Calculated properties

monoclinic ordered Mg0.5Zn0.5O (space group Cm) / SevenNet-0 (machine-learned potential) / ΔE relative to the Cm ordered structure (56% unlike pairs): -1.987 meV per atom